Simulation summary

monoclinic Hf<sub>2</sub>Sr<sub>3</sub>BaSe<sub>8</sub> (space group #6); MACE-MPA-0+D3(BJ) (machine-learned potential) (remark: doubtful: the cell and its end members may not have kept one structure); E<sub>mix</sub> (ref. Ba<sub>2</sub>HfSe<sub>4</sub> and Sr<sub>2</sub>HfSe<sub>4</sub>, both P21/m) 10.57 meV per atom